Formula  Symmetry  Case  Method  Remark  Result
the gas-phase protolysis Mo(CH2CHCH2)Cp(CO)2 + HI → MoCpI(CO)2 + CH3CHCH2  -  -  ωB97M-V//ωB97X-D3(BJ)  this method missed its lab check on activation energies; DFT didn't confirm the whole path; part of the path wasn't followed, so the barrier may be higher  H(TS) − ΣH(isolated reactants) at 298 K for the singlet path 55.6 kJ mol⁻¹
porous organosilicate glass (SiCOH) with two methyl groups to three Si (modelled as Si27C18O45H54)  -  reaction Si-CH3 + H2O → Si-OH + CH4 of one molecule with one Si-CH3 bond, at one 1.84 Å bond picked as typical, with the attacked Si bonded to 3 O and 1 C, and the leaving C to 3 H and 1 Si at angles of 110°, 111° and 111° to the bond  r2SCAN on r2SCAN+rVV10 geometries  not checked against measurements; the glass is a bond-switching model  encounter complex energy relative to the infinitely separated molecule and glass -0.35 eV
threefold-coordinated C atom (Si_3≡C•) near the interface of SiO2 on polar 4H-SiC faces  -  0.8 Å into the 4H-SiC from interface 2, the C face, (000-1), of 4H-SiC against SiO2, total charge 0, reaction: C• + H2 → C-H + H  RPBE  one path at one site in one model; the H2 is bound to the site; the released atom ends up bonded, not free; the start is hardly a minimum; the same calculation in HSE06 missed its lab check  reaction energy (negative = exothermic) -0.91 eV
SiO2(101) (α-cristobalite, single SiOH: 4.9 nm⁻²)  -  C atom (in C2H5S; bonded to 2 H, C and S) of the adsorbed product of the step OH* + EtSH → SEt* + H2O, θ = 0.61 nm⁻²  r2SCAN on r2SCAN+rVV10 geometries  the product may have lower forms  ground-state Bader charge of C -0.06 e; net Bader charge of the core-ionized carbon atom, core-hole charge included -1.06 e; gain in QTAIM electron population of the adsorbate due to the core hole (exaggerates the charge transfer) 0.15
gaseous SiI(OMe)  -  name: iodo(methoxo)silicon  ωB97X-D3(BJ)  -  stockholder (Hirshfeld) charge on Si 0.28 e; stockholder (Hirshfeld) charge on I -0.16 e; Hirshfeld charge of the OMe group -0.12 e
low-density amorphous InGaZnO4 (5.24 g/cm³)  -  O atom (bonded to 1 In, 1 Ga and 2 Zn; 3.17 Å from the defect) at an O vacancy holding one H (charge -1; as H on metal; the missing O was bonded to 2 In and 1 Zn; nearest metals In at 1.6 Å, In at 1.8 Å, Zn at 2.2 Å, Zn at 2.6 Å and In at 3.4 Å)  LAK on r2SCAN geometries  such values missed their lab check; a learned potential made the glass; metals trap two of the electrons, and in HSE06 such forms are almost never as stable as charge +1  ¹⁷O quadrupole coupling C_Q (eQV_zz/h) 2.96 MHz
isolated neutral Ca–Ba diatomic system  -  lowest-lying state found, central collision (b = 0), energy in the centre-of-mass frame  scalar-relativistic CCSD(T)  not checked against measurements; less sure, as one determinant describes the pair poorly  minimum internuclear distance at a collision energy of 3 eV 2.442 angstrom
hydrogenated amorphous silicon nitride (a-SiN:H, 20 at.% H, Si44N62H26 supercell)  -  one HF molecule  PBE0-D3(BJ) on r2SCAN+rVV10 geometries  not checked against measurements; the glass is a bond-switching model; for the intact gas, which may also react with the glass; may be too low, as a cell with no path isn't counted; in some cells one of the path's saddles is unconfirmed, so the barrier may be too low  median of E_TS − E_gas for permeation over 3 cells (TS: highest point of the easiest path through the glass, gas: free-gas reference state) 0.28 eV; energy barrier for diffusion along the easiest path through the glass (highest point minus lowest-energy site, median of 3 supercells) 0.96 eV
H-passivated Si(100)-2×1 with each dimer atom bonded to one H  -  reaction GeH4 → GeH3* + H* (opening one of the surface's Si-Si bonds), A = 1.18 nm² per cell  r2SCAN+rVV10  -  product-state length of the newly formed Ge–Si bond 2.38 angstrom; product-state length of the newly formed H–Si bond 1.49 angstrom
the gas-phase dissociative ionization e⁻ + GeH2(AsH3) → GeH(AsH3)⁺ + H + 2 e⁻  -  -  B2GP-PLYP-D3(BJ)//ωB97X-D3(BJ)  not checked against measurements  thermochemical threshold at 0 K 9.54 eV
gas-phase dissociation Li(MeCp) → Li + MeCp  -  -  ωB97M-V//ωB97X-D3(BJ)  not checked against measurements  bond dissociation energy at 0 K 3.53 eV
the fourth transition state in the aqueous cleavage of the Si-N bond of Si(NH2)3-N(SiH3)2 (a cluster model of silicon nitride) by water (helped by H2SO4)  -  3 further explicit waters, etchant at 1 mol/L, its parts already together, associative path; at this point: Si-N breaks  B3LYP-D4/C-PCM  -  d(Si–N) for the bond to the leaving group 2.459 angstrom; imaginary frequency magnitude 163 1/cm
bare Ru(0001)  -  reaction TiCl4 → TiCl3* + Cl*, 1.01 nm² cell  optB88-vdW//r2SCAN+rVV10  not checked against measurements; other bonds change too  ΔE_rxn (separated reactants → adsorbed products) -2.93 eV
gaseous SiH(NMe2)3  -  name: tris(dimethylamino)silane (3DMAS)  ωB97M-V//ωB97X-D3(BJ)  not checked against measurements  vertical ionisation energy (VIE) 7.79 eV; adiabatic ionization energy (AIE) 7.43 eV
H-terminated Ge(110) (one H per surface Ge atom)  -  etch step (*Ge)(*GeH)2GeF + HF(g) → (*Ge)(*GeH)GeF2 + *GeH2 (HF breaking the Ge-Ge chain bond), simulation cell of 1.36 nm²  r2SCAN+rVV10  -  ZPE(TS) − ZPE(adsorbed reactant) -0.15 eV; ZPE correction to the transition-state energy relative to the separated reactants -0.08 eV; ZPE(adsorbed reactant state) − ZPE(separated reactants) 0.07 eV; ΔZPE of reaction, from isolated reactants to product 0.01 eV
Si-alloyed polar Pca2₁ ZrO2 with Si on 3.12% of cation sites  -  zero stress, single Zr31SiO64 SQS, lowest-energy unconstrained switching path found, 32 f.u. reversed  HSE06 on r2SCAN+rVV10 geometries  not checked against measurements; the path passes a structure below both polar states  energy barrier to polarisation reversal, ΔE_b 1.1 meV per formula unit
gaseous RuCl(CO)4  -  name: tetracarbonylchlororuthenium  ωB97M-V//ωB97X-D3(BJ)  -  energy change of the cation on relaxation from the neutral geometry -0.39 eV; energy of the relaxed anion relative to the anion at the neutral geometry -0.56 eV
trigonal LN  -  Ti_Nb defect  HSE  this charge state isn't settled  nearest-neighbour Ti–O distance, charge state +3 1.75 angstrom; titanium displacement from the lattice site in the +3 charge state 0.65 angstrom; nearest-neighbour Ti–O distance, charge state +2 1.78 angstrom; titanium displacement from the lattice site in the +2 charge state 0.61 angstrom; nearest-neighbour Ti–O distance, charge state -1 1.84 angstrom; titanium displacement from the lattice site in the -1 charge state 0.05 angstrom
B33 HfPt  Cmcm  cell edges ordered a < c < b  r²SCAN  the lattice has imaginary phonons at 295 K in one or more functionals  unit-cell edge length a 3.381 angstrom; b 10.319 angstrom; unit-cell parameter c 4.278 angstrom
amorphous In-Ga-Zn oxide (In:Ga:Zn = 3:1:1)  -  O atom (of a hydroxyl; neighbours Zn at 1.97 Å (which has 4 O), In at 2.20 Å (6 O); H at 0.988 Å; 0.99 Å from the defect) at interstitial H (charge +1; as a hydroxyl; nearest metals Zn at 2.4 Å, In at 2.6 Å, Ga at 2.7 Å, In at 3.1 Å and In at 3.1 Å)  LAK on r2SCAN geometries  such values missed their lab check; a learned potential made the glass  ¹⁷O quadrupole coupling C_Q (eQV_zz/h) -5.11 MHz; EFG tensor asymmetry 0.54
amorphous Si40C44H60 (SiC:H, [H] = 42 at.%)  -  reaction Si-H + H2 → Si-H + H2 of one molecule with one Si-H bond, at one 1.48 Å bond picked as typical, with the attacked Si bonded to H at 1.48, C at 1.84, C at 1.88 and C at 1.95 Å, and the leaving H to 1 Si, with the molecule beside it, before it reacts  r2SCAN+rVV10  the glass is a bond-switching model  QTAIM charge of the attacked Si center 2.71 e; Bader charge of the leaving hydrogen -0.67 e; q_Bader(attacking H of the molecule) 0.01 e; q_Bader(transferred H) -0.03 e
the gas-phase reaction Cr(PF3)3 → Cr(PF3)2 + PF3  -  -  a collision-limit estimate on CCSD(T)//PBE0-D3(BJ)  not checked against measurements; a ground state's spin is unsure; a large T1 diagnostic  upper-limit estimate of log10(k_∞ / s⁻¹) at T = 200 °C 6.1; upper-limit estimate of log10(k_∞ / s⁻¹) at T = 300 °C 8.2; upper-limit estimate of log10(k_∞ / s⁻¹) at T = 400 °C 9.7
a-Si3N4 surface bearing 4.3 NH2 groups and 4.3 NH groups per nm²  -  reaction N-H* + Ru(tmm)(CO)3 → N-Ru(CO)3(tmm·H)* (Ru(tmm)(CO)3 = tricarbonyl(trimethylenemethane)ruthenium) at a full inhibitor layer of hexafluoroacetylacetone (enol) (bound by Hhfac + NH2* → C5HO2F6* + NH3; 1.7 per nm²), surface cell area 1.16 nm², p = 10 Pa  transition-state theory on optB88-vdW//r2SCAN+rVV10  not checked against measurements; from a constrained structure, not a true saddle; its edge-sharing tetrahedra may be unusually reactive; one patch of a glass that a learned potential made; the slab has a lower form; with estimated vibrations  log10 k_fwd (k_fwd in s⁻¹, adsorbed reactant) at 250 °C -13.0
molybdenum  Im-3m  one chlorine atom captured by a single vacancy, equilibrated vacancies, P_HCl = P_H2 = 1 bar, provided no compound phase forms  r2SCAN+rVV10 on rescaled r2SCAN geometries  not checked against measurements  log₁₀ solubility of Cl (Cl/host atomic ratio) at 100 °C -57.9; log₁₀ solubility of Cl (Cl/host atomic ratio) at 400 °C -33.9; log₁₀ solubility of Cl (Cl/host atomic ratio) at 800 °C -22.6